DFT results

We ran r2SCAN on monoclinic AcON [C2/m] and found that its atomic volume is 17.4 A^3/atom.
When orthorhombic Rb3Pb2Br3Cl4 [Imm2] is calculated with r²SCAN+rVV10, the atomic volume is 37.1 A^3/atom.
We ran r2SCAN on Sc2PtGa3 [P3m1] and found that its atomic volume is 17.9 A^3/atom.
We ran r2SCAN on orthorhombic Sc3Ni [Immm] and found that its atomic volume is 20.0 A^3/atom.
We ran r2SCAN on CaZn2Si2 [I4/mmm] and found that its atomic volume is 17.9 A^3/atom.
When monoclinic BiMnSe3 [P21/m] is calculated with r²SCAN+rVV10, the atomic volume is 25.3 A^3/atom.
We ran r2SCAN on orthorhombic NiRhB [Fdd2] and found that its atomic volume is 10.8 A^3/atom.
We ran r2SCAN on cubic Ag3ZrF8 [Pm-3m] and found that its atomic volume is 13.5 A^3/atom.
We ran r²SCAN+rVV10 on tetragonal CsS2 [I-42d] and found that its atomic volume is 35.1 A^3/atom.
When Fe12Ge3As2 [R32] is calculated with r2SCAN, the atomic volume is 13.0 A^3/atom.
We ran r2SCAN on orthorhombic Sc5ZrGa6 [Cmmm] and found that its atomic volume is 18.7 A^3/atom.
We ran r2SCAN on tetragonal Ca2ZnAl [P4/mmm] and found that its atomic volume is 25.2 A^3/atom.
When SrGa2NpBr8 [P2/m] is calculated with r²SCAN+rVV10, the atomic volume is 35.1 A^3/atom.
We ran r2SCAN on orthorhombic SrIrZn [Imma] and found that its atomic volume is 19.5 A^3/atom.
We ran r2SCAN on monoclinic ordered SrAg3In0.5Ga0.5 [C2/m] and found that its atomic volume is 24.7 A^3/atom.
We ran r²SCAN+rVV10 on Cs2Te3 [Cmc21] and found that its atomic volume is 44.6 A^3/atom.